{"compound": "splitting of a free MoO2HCl molecule into neutral Mo(O)HCl and O fragments", "method": "CCSD(T)//ωB97X-D3(BJ)", "remark": "not checked against measurements; some of this molecule's thresholds have a large triples correction", "BDE(0 K) [eV]": 6.40}
{"compound": "gas-phase dissociation In(C5Me5)Me → InMe + C5Me5", "method": "r2SCAN-D4//ωB97X-D3(BJ)", "remark": "not checked against measurements", "BDE(0 K) [eV]": 1.00}
{"compound": "splitting of a free IrOF4 molecule into neutral IrOF3 and F fragments", "method": "B2GP-PLYP-D3(BJ)//ωB97X-D3(BJ)", "remark": "not checked against measurements", "BDE(0 K) [eV]": 2.43}
{"compound": "the gas-phase dissociation WO2(OEt)2 → WO2(OEt) + OEt", "method": "B2GP-PLYP-D3(BJ)//ωB97X-D3(BJ)", "remark": "not checked against measurements; a structure keeps a stray imaginary mode", "BDE(0 K) [eV]": 4.76}
{"compound": "the gas-phase dissociation TiH3(SH) → TiH2(SH) + H", "method": "r2SCAN-D4//ωB97X-D3(BJ)", "remark": "not checked against measurements", "BDE(0 K) [eV]": 2.43}
{"compound": "the gas-phase dissociation iBu → CH3CH(CH)CH3 + H", "system": "parent molecule: isobutyl radical", "method": "ωB97M-V//ωB97X-D3(BJ)", "remark": "not checked against measurements", "BDE(0 K) [eV]": 4.61}
{"compound": "the gas-phase dissociation Co(CO)2(NO)(PH3) → Co(CO)2(PH3) + NO", "method": "r2SCAN-D4//ωB97X-D3(BJ)", "remark": "not checked against measurements", "BDE(0 K) [eV]": 2.74}
{"compound": "reaction Rh(CO)2(g) → Rh(CO)(g) + CO(g)", "method": "ωB97M-V//ωB97X-D3(BJ)", "remark": "not checked against measurements", "BDE(0 K) [eV]": 1.24}
{"compound": "gas-phase dissociation GaMe2(iBu) → GaMe(iBu) + CH3", "method": "PBE0-D3(BJ)//ωB97X-D3(BJ)", "remark": "not checked against measurements", "BDE(0 K) [eV]": 3.11}
{"compound": "the gas-phase dissociation SiOBr → SiO + Br", "method": "ωB97M-V//ωB97X-D3(BJ)", "remark": "not checked against measurements", "BDE(0 K) [eV]": 1.04}
{"compound": "gas-phase dissociation Mo(NtBu)2(NH2)2 → Mo(NtBu)2(NH2) + NH2", "method": "PBE0-D3(BJ)//ωB97X-D3(BJ)", "remark": "not checked against measurements", "BDE(0 K) [eV]": 3.56}
{"compound": "gas-phase dissociation HfCpMe3 → HfCpMe2 + CH3", "method": "ωB97M-V//ωB97X-D3(BJ)", "remark": "not checked against measurements", "BDE(0 K) [eV]": 3.42}